Relaxed structures from a DFT study of Cu substituting for Ni at the (101) twin boundary in MnP-type NiSi

They can include metastable forms and reference structures, such as a clean host or a free molecule. Learned potentials proposed many of the starting structures, and made any amorphous part.

A bicrystal and its third vector (CuNi111Si112), relaxed in r2SCAN:
224
Lattice="6.6893 7.5588 0.0011 -6.6893 7.5588 -0.0026 0.0073 -0.0026 26.7013" pbc="T T T"
Si -4.182 5.13 0.207
Si 2.509 5.129 0.209
Si -0.838 4.467 0.299
Ni -2.246 6.388 0.342
Ni 0.572 6.387 0.343
Ni 4.445 6.387 0.345
Si -0.837 12.025 0.297
Ni 0.57 13.947 0.345
Ni -2.639 4.139 1.698
Ni 0.962 4.14 1.699
Ni -2.635 11.698 1.698
Ni 0.963 11.698 1.7
Si 0.839 1.823 1.823
Ni -4.184 7.776 1.776
Ni 2.509 7.776 1.779
Si -2.514 9.38 1.819
Si 0.842 9.38 1.822
Si 4.175 9.381 1.823
Ni -0.836 7.818 1.905
Ni 5.853 7.818 1.91
Si -2.507 6.306 2.581
Si 0.832 6.305 2.583
Si 4.185 6.304 2.585
Si 0.831 13.863 2.584
Si -0.838 4.369 3.191
Si -0.836 11.928 3.195
Si 2.508 4.403 3.314
Si 2.507 11.962 3.316
Si -4.183 8.863 3.827
Si 2.509 8.861 3.831
Si -0.838 1.301 3.887
Si -0.837 8.862 3.882
Ni -2.504 2.866 4.028
Ni 0.829 2.866 4.026
Ni -2.504 10.425 4.025
Ni 0.831 10.424 4.028
Ni -4.183 6.611 4.131
Ni -0.838 6.575 4.135
Ni 2.508 6.609 4.133
Ni -0.835 14.132 4.139
Ni -0.838 4.361 5.497
Ni 2.507 4.364 5.54
Ni -5.849 8.212 5.456
Ni -2.516 8.212 5.452
Ni 0.842 8.213 5.456
Ni 4.176 8.211 5.46
Ni -0.837 11.924 5.503
Ni 2.509 11.92 5.541
Si -2.508 5.946 5.678
Si 0.831 5.949 5.686
Si 4.181 5.947 5.687
Si 0.836 13.51 5.696
Si -2.506 2.853 6.298
Si 0.831 2.857 6.296
Si -2.508 10.415 6.294
Si 0.835 10.417 6.297
Si -4.185 8.487 7.029
Si -0.835 8.483 7.018
Si 2.506 8.485 7.035
Si 5.857 8.477 7.034
Si -4.18 5.393 7.646
Si -0.837 5.383 7.631
Si 2.503 5.398 7.645
Si -0.834 12.951 7.642
Ni -5.85 6.975 7.824
Ni -2.509 6.977 7.784
Ni 0.83 6.977 7.808
Ni 4.18 6.977 7.801
Ni -0.837 3.123 7.868
Ni 2.506 3.132 7.868
Ni -0.837 10.69 7.86
Ni 2.509 10.688 7.875
Ni -2.506 4.738 9.19
Ni 0.834 4.761 9.187
Ni 4.169 4.751 9.189
Ni 0.846 12.325 9.197
Ni -4.182 8.473 9.294
Ni -0.834 8.479 9.284
Ni 2.492 8.48 9.3
Ni 5.864 8.475 9.305
Si 0.84 2.48 9.462
Si -2.509 10.039 9.463
Si 0.829 10.047 9.462
Si 4.182 10.026 9.479
Si -2.494 6.944 10.018
Si -5.835 6.973 10.125
Si 0.804 6.966 10.09
Si 4.176 6.965 10.051
Si -0.83 5.046 10.749
Si -0.842 12.627 10.712
Si -4.178 5.048 10.758
Si 2.502 5.061 10.752
Ni 0.846 3.548 11.438
Ni 0.818 11.115 11.444
Si -0.831 1.969 11.519
Ni -2.502 3.569 11.473
Si -4.167 9.533 11.513
Si -0.845 9.52 11.517
Si 2.503 9.546 11.528
Ni -2.5 11.129 11.466
Ni -4.055 7.223 11.624
Ni -0.925 7.213 11.63
Ni 2.521 7.239 11.595
Ni 5.797 7.207 11.638
Ni -0.677 4.943 12.998
Ni -4.329 4.956 13.001
Ni 2.376 4.984 12.998
Cu -0.739 12.468 13.013
Si 4.104 6.727 13.141
Si 0.823 6.824 13.098
Si -5.8 6.917 13.059
Si -2.497 6.446 13.174
Si -2.508 10.249 13.527
Si 4.201 10.298 13.533
Si 0.852 3.073 13.615
Si 0.881 10.55 13.609
Ni -0.687 1.174 13.697
Ni -0.683 8.732 13.699
Ni 2.43 8.704 13.703
Ni -4.332 8.752 13.698
Ni -0.898 3.438 15.074
Ni 2.605 3.444 15.071
Ni -0.896 10.994 15.069
Ni 2.599 10.993 15.073
Si -4.173 5.746 15.174
Si -0.828 5.749 15.174
Si 2.534 5.755 15.178
Ni -2.5 7.347 15.215
Ni 4.206 7.349 15.249
Ni -5.852 7.316 15.252
Ni 0.843 7.331 15.264
Si -0.838 13.298 15.255
Si -4.174 8.829 15.943
Si -0.824 8.832 15.947
Si -0.814 1.282 15.953
Si 2.523 8.828 15.954
Si 0.852 3.191 16.588
Si 0.851 10.747 16.589
Si -2.494 3.171 16.665
Si -2.494 10.73 16.664
Si 4.192 6.248 17.246
Si -2.495 6.254 17.219
Si 0.851 6.261 17.236
Si 0.853 13.819 17.245
Ni -0.816 4.695 17.399
Ni 2.513 4.691 17.405
Ni -0.812 12.242 17.415
Ni 2.517 12.252 17.401
Ni 0.852 0.982 17.507
Ni -2.497 8.52 17.502
Ni 0.848 8.542 17.507
Ni 4.198 8.524 17.516
Ni -4.166 6.906 18.83
Ni -0.823 6.903 18.83
Ni 2.52 6.905 18.833
Ni 5.869 6.904 18.842
Ni -2.496 3.193 18.906
Ni 0.852 3.195 18.883
Ni -2.493 10.754 18.905
Ni 0.848 10.753 18.883
Si -4.166 9.172 19.049
Si -0.817 1.607 19.063
Si -0.822 9.162 19.061
Si 2.518 9.171 19.052
Si -0.82 4.697 19.668
Si 2.518 4.703 19.671
Si -0.818 12.255 19.681
Si 2.521 12.262 19.668
Si -5.84 6.633 20.406
Si -2.491 6.63 20.402
Si 0.844 6.634 20.404
Si 4.198 6.63 20.406
Si 0.849 2.168 21.008
Si -2.493 9.722 21.015
Si 0.849 9.726 21.01
Si 4.196 9.722 21.017
Ni -2.499 4.427 21.241
Ni 0.853 4.43 21.243
Ni -4.166 8.139 21.156
Ni -0.823 8.139 21.197
Ni 2.523 8.138 21.159
Ni 5.868 8.14 21.2
Ni -2.502 11.987 21.244
Ni 0.859 11.987 21.247
Ni -0.822 2.79 22.561
Ni -0.821 10.35 22.56
Ni -4.169 10.385 22.565
Ni 2.523 10.385 22.569
Ni -5.843 6.641 22.675
Ni -2.489 6.642 22.671
Ni 0.843 6.641 22.674
Ni 4.2 6.641 22.675
Si -0.823 5.077 22.814
Si -0.822 12.636 22.813
Si -4.165 5.078 22.87
Si 2.521 5.079 22.871
Si -4.167 8.179 23.383
Si 2.522 8.178 23.386
Si -0.822 8.145 23.504
Si 5.867 8.144 23.507
Si 0.846 2.521 24.117
Si -2.492 10.081 24.114
Si 0.847 10.08 24.117
Si 4.198 10.08 24.118
Ni -0.822 4.034 24.792
Ni -0.822 11.593 24.79
Ni 2.521 3.992 24.923
Si -2.5 5.597 24.877
Si 0.855 5.597 24.879
Si 4.19 5.596 24.88
Ni 2.522 11.551 24.923
Si 0.856 13.156 24.88
Ni -5.712 7.914 24.999
Ni -2.622 7.914 24.998
Ni 0.977 7.914 25.001
Ni 4.067 7.913 25.002
Ni -2.23 2.603 26.357
Ni 0.586 2.603 26.357
Si -0.822 8.241 26.399
Si 5.867 8.24 26.402
Ni -2.23 10.162 26.354
Ni 0.586 10.161 26.357
Si -4.167 8.903 26.491
Si 2.523 8.902 26.494

A bicrystal and its third vector (CuNi55Si56), relaxed in r2SCAN:
112
Lattice="6.6893 0 0 0 7.5588 -0.0016 0 -0.0057 26.729" pbc="T T T"
Si 2.509 5.116 0.208
Si 5.853 4.463 0.299
Ni 0.577 6.384 0.345
Ni 4.441 6.384 0.345
Ni 0.962 4.133 1.701
Ni 4.056 4.133 1.701
Ni 2.509 0.21 1.782
Si 0.841 1.816 1.822
Si 4.177 1.816 1.822
Ni 5.854 0.252 1.909
Si 0.832 6.298 2.585
Si 4.185 6.298 2.585
Si 5.853 4.364 3.196
Si 2.509 4.397 3.316
Si 2.509 1.298 3.83
Si 5.853 1.296 3.886
Ni 0.831 2.859 4.03
Ni 4.187 2.859 4.03
Ni 2.509 6.604 4.134
Ni 5.853 6.569 4.141
Ni 0.842 0.648 5.46
Ni 4.175 0.648 5.46
Ni 2.509 4.357 5.542
Ni 5.853 4.358 5.504
Si 0.835 5.943 5.689
Si 4.182 5.943 5.689
Si 0.834 2.852 6.299
Si 4.183 2.852 6.299
Si 2.509 0.92 7.036
Si 5.853 0.915 7.029
Si 2.509 5.391 7.647
Si 5.853 5.38 7.644
Ni 0.834 6.97 7.808
Ni 4.183 6.97 7.809
Ni 2.509 3.124 7.874
Ni 5.853 3.121 7.869
Ni 0.846 4.748 9.194
Ni 4.172 4.748 9.194
Ni 2.509 0.914 9.3
Ni 5.853 0.913 9.297
Si 0.835 2.472 9.471
Si 4.183 2.472 9.47
Si 0.826 6.958 10.074
Si 4.191 6.959 10.075
Si 5.853 5.058 10.722
Si 2.509 5.056 10.767
Si 2.509 1.984 11.533
Si 5.853 1.957 11.532
Ni 0.827 3.559 11.454
Ni 4.191 3.558 11.454
Ni 2.508 7.242 11.597
Ni 5.853 7.202 11.644
Cu 5.857 4.889 13.025
Ni 2.508 4.969 13.011
Si 0.885 6.836 13.132
Si 4.131 6.837 13.131
Si 0.86 2.893 13.576
Si 4.157 2.893 13.576
Ni 2.508 1.147 13.72
Ni 5.854 1.154 13.716
Ni 2.509 3.435 15.097
Ni 5.853 3.43 15.094
Si 2.509 5.744 15.187
Si 5.854 5.731 15.273
Ni 0.825 7.327 15.279
Ni 4.193 7.327 15.278
Si 2.509 1.262 15.971
Si 5.854 1.277 15.975
Si 0.837 3.173 16.649
Si 4.181 3.173 16.649
Si 0.84 6.245 17.266
Si 4.178 6.244 17.265
Ni 2.509 4.681 17.428
Ni 5.854 4.675 17.44
Ni 0.838 0.965 17.533
Ni 4.179 0.964 17.533
Ni 0.836 3.184 18.919
Ni 4.182 3.183 18.919
Ni 2.509 6.895 18.859
Ni 5.853 6.893 18.865
Si 2.509 1.603 19.077
Si 5.854 1.594 19.087
Si 2.509 4.691 19.694
Si 5.854 4.685 19.706
Si 0.833 6.622 20.433
Si 4.185 6.622 20.433
Si 0.836 2.155 21.04
Si 4.182 2.155 21.04
Ni 2.509 0.57 21.185
Ni 5.854 0.572 21.227
Ni 0.843 4.418 21.272
Ni 4.175 4.418 21.272
Ni 2.509 2.815 22.596
Ni 5.854 2.78 22.588
Ni 0.831 6.63 22.701
Ni 4.187 6.63 22.702
Si 5.854 5.066 22.845
Si 2.509 5.068 22.901
Si 2.509 0.608 23.414
Si 5.854 0.575 23.534
Si 0.833 2.509 24.145
Si 4.185 2.509 24.145
Ni 5.854 4.021 24.821
Ni 2.509 3.98 24.949
Si 0.841 5.585 24.909
Si 4.177 5.585 24.909
Ni 0.961 0.343 25.028
Ni 4.057 0.343 25.028
Si 5.854 0.674 26.432
Ni 0.579 2.593 26.385
Ni 4.439 2.593 26.385
Si 2.509 1.322 26.522
